organosilicate glass (SiCOH) with CH2 as a quarter of its bridges (modelled as Si32C16O48H32), one triplet O2 molecule, at one cell's bottleneck, in a ring of 7 Si and 7 O atoms, centred 2.43 Å from the nearest atom of the undisturbed glass, closest contact O to O 2.67 Å | r²SCAN on r²SCAN+rVV10 geometries (remark: not checked against measurements; the glass is a bond-switching model; the search can miss sites where the gas takes an electron or reacts) | permeation barrier (highest point on the lowest-barrier path through the glass, relative to the free gas) 0.41 eV | Ea for diffusion (highest transition state on the easiest route through the glass vs. the most stable site) 0.46 eV
low-density amorphous SiO2, one HF molecule, at one supercell's bottleneck, ringed by 9 Si and 9 O atoms and centred 2.56 Å from the nearest atom of the empty host, with a closest H–O contact of 2.08 Å | r²SCAN on r²SCAN+rVV10 geometries (remark: not checked against measurements; the glass is a bond-switching model; a lower path may be missing) | permeation barrier (highest point on the lowest-barrier path through the glass, relative to the free gas) -0.10 eV | Ea for diffusion (highest transition state on the easiest route through the glass vs. the most stable site) 0.25 eV
amorphous SiO2 containing one OH for every six silicon atoms (simulated as Si36O75H6), one CH4 molecule, at one supercell's bottleneck, ringed by 10 Si and 10 O atoms and centred 2.37 Å from the nearest atom of the empty host, with a closest H–O contact of 2.02 Å | rev-vdW-DF2 on r²SCAN+rVV10 geometries (remark: not checked against measurements; the glass is a bond-switching model) | permeation barrier (highest point on the lowest-barrier path through the glass, relative to the free gas) 0.90 eV | Ea for diffusion (highest transition state on the easiest route through the glass vs. the most stable site) 1.24 eV
Si30C10O55H30 supercell representing OSG (SiCOH) with 1 terminal methyl per 3 Si, one Xe atom, one amorphous cell, at the diffusion path's bottleneck, nearest atom 2.05 Å from its center in the gas-free matrix, minimum penetrant–matrix distance Xe–H 2.82 Å | r²SCAN on r²SCAN+rVV10 geometries (remark: not checked against measurements; the glass is a bond-switching model) | permeation barrier (highest point on the lowest-barrier path through the glass, relative to the free gas) 1.12 eV | Ea for diffusion (highest transition state on the easiest route through the glass vs. the most stable site) 1.08 eV
amorphous BN with sp² bonding, one Xe atom, diffusion bottleneck in one simulation cell, ring of 8 B + 8 N, center 2.3 Å from the nearest unperturbed host atom, closest contact d(Xe–B) = 2.69 Å | PBE0-D3(BJ) on r²SCAN+rVV10 geometries (remark: not checked against measurements; the glass is a bond-switching model) | permeation barrier (highest point on the lowest-barrier path through the glass, relative to the free gas) 4.10 eV | Ea for diffusion (highest transition state on the easiest route through the glass vs. the most stable site) 3.41 eV
phosphosilicate glass (PSG) with P:Si = 1:8 (Si32P4O74 model), one NO molecule, bottleneck geometry for a single cell: centre to nearest atom of the empty glass 1.5 Å, ring composition 7 Si, 2 P and 9 O, shortest guest–glass separation N···O 2.16 Å | PBE0-D3(BJ) on r²SCAN+rVV10 geometries (remark: not checked against measurements; the glass is a bond-switching model; the search can miss sites where the gas takes an electron or reacts) | permeation barrier (highest point on the lowest-barrier path through the glass, relative to the free gas) 1.01 eV | Ea for diffusion (highest transition state on the easiest route through the glass vs. the most stable site) 1.24 eV
AlN glass, one Kr atom | r²SCAN on r²SCAN+rVV10 geometries (remark: not checked against measurements; a learned potential made the glass; in some cells a lower path may be missing, or the gas only turns or shifts at the saddle) | overall permeation barrier along the optimal minimum-energy path (MEP) through the glass, referenced to the isolated gas species (5-cell median) 9.42 eV | energy barrier for diffusion along the easiest path through the glass (highest point minus lowest-energy site, median of 5 supercells) 5.62 eV
amorphous SiOₓ with x = 1.5 (modelled as Si44O66), one H2 molecule, at one cell's bottleneck, in a ring of 6 Si and 6 O atoms, centred 2.23 Å from the nearest atom of the undisturbed glass, closest contact H to O 2.46 Å | r²SCAN+rVV10 (remark: not checked against measurements; the glass is a bond-switching model) | permeation barrier (highest point on the lowest-barrier path through the glass, relative to the free gas) 0.29 eV | Ea for diffusion (highest transition state on the easiest route through the glass vs. the most stable site) 0.44 eV | change in the permeation barrier due to zero-point motion 0.11 eV
ZrO2 glass, one Ne atom | PBE0-D3(BJ) on r²SCAN+rVV10 geometries (remark: not checked against measurements; a learned potential made the glass) | overall permeation barrier along the optimal minimum-energy path (MEP) through the glass, referenced to the isolated gas species (5-cell median) 3.08 eV | energy barrier for diffusion along the easiest path through the glass (highest point minus lowest-energy site, median of 5 supercells) 2.54 eV
Zr2Al2O7 glass, one He atom | rev-vdW-DF2 on r²SCAN+rVV10 geometries (remark: not checked against measurements; a learned potential made the glass) | overall permeation barrier along the optimal minimum-energy path (MEP) through the glass, referenced to the isolated gas species (5-cell median) 2.00 eV | energy barrier for diffusion along the easiest path through the glass (highest point minus lowest-energy site, median of 5 supercells) 1.74 eV
H-containing amorphous SiOCN (11 at.% H, simulated as Si40O40N18C10H14), one Ar atom, at the bottleneck window of one cell, a ring made up of 9 Si, 6 N and 3 O, centered 1.59 Å from the nearest atom of the guest-free glass, shortest contact r(Ar···H) = 2.31 Å | r²SCAN+rVV10 (remark: not checked against measurements; the glass is a bond-switching model) | permeation barrier (highest point on the lowest-barrier path through the glass, relative to the free gas) 1.04 eV | Ea for diffusion (highest transition state on the easiest route through the glass vs. the most stable site) 1.33 eV | change in the permeation barrier due to zero-point motion 0.02 eV
hydrogenated amorphous silicon carbonitride (a-SiCN:H, 21 at.% H, Si46N32C26H28 cell), one H2 molecule | r²SCAN+rVV10 (remark: not checked against measurements; the glass is a bond-switching model; for the intact gas, which may also react with the glass) | overall permeation barrier along the optimal minimum-energy path (MEP) through the glass, referenced to the isolated gas species (5-cell median) 0.86 eV | median ZPE-corrected permeation barrier over 5 cells, from the free gas to the highest point of the easiest path through the amorphous network 1.00 eV | energy barrier for diffusion along the easiest path through the glass (highest point minus lowest-energy site, median of 5 supercells) 0.99 eV | median ZPE-corrected diffusion barrier over 5 cells, from the most stable site to the highest point of the easiest path through the amorphous network 1.04 eV